Formula & Symmetry & System & Functional & Remark & ²⁹Si isotropic hyperfine coupling constant [MHz] & Silicon-29 dipolar hyperfine coupling constant (A∥ − A$_{iso}$)/2 [MHz] \\
\hline
diamond cubic silicon & No. 227 & substitutional Te atom (TeSi), charge +1, spin 1/2, about Td symmetry, nucleus: Si with 4 Si at 2.35 to 2.36 Å, 5.76 Å from the atom with the most spin, mean of 12 alike & PBEsol on HSE06 geometries & probably depends on the cell's size; sensitive to the k-mesh; the isotropic part lacks core polarization & -17.1 & -0.24 \\
beta-silicon nitride & - & As dopant on a Si site (AsSi), charge -2, spin 1/2, about C1 symmetry, nucleus: Si with 4 N at 1.70 to 1.76 Å, 2.91 Å from the atom with the most spin & DFT-HSE06 & this charge is never the stable one; the isotropic part lacks core polarization & -18.0 & -1.19 \\
4H-silicon carbide & - & interstitial Fe ($\mathrm{Fe_{i}}$), 4H polytype, charge 0, spin 1, about C3v symmetry, nucleus: Si with 4 C at 1.85 to 2.05 Å and 1 Fe at 2.21 Å, 2.21 Å from the atom with the most spin, mean of 3 alike & DFT-HSE06 & the isotropic part lacks core polarization & 14.0 & -1.94 \\
α-quartz silicon dioxide & - & B dopant on a Si site (BSi), charge 0, spin 1/2, about C1 symmetry, nucleus: Si with 4 O at 1.61 to 1.62 Å, 3.54 Å from the atom with the most spin & DFT-HSE06 & the isotropic part lacks core polarization & 1.69 & -0.42 \\